First-principles data

When Sn_Ga substitutional defect in the Ga core of a pure-edge Lomer dislocation in cubic gallium arsenide (GaAs) in F-43m, cubic (Burgers vector 1/2⟨110⟩, line along ⟨110⟩, glide plane (001), core structure: 5/7 ring, one defect per 16.0 Å of line) is calculated with r2SCAN (remark: the crystal between the cell's cores is strongly sheared), the distance from Sn to its nearest atom (in the bulk, charge +1) is 2.60 Å and the Löwdin charge of Sn (in the bulk, charge +1) is 0.50 e.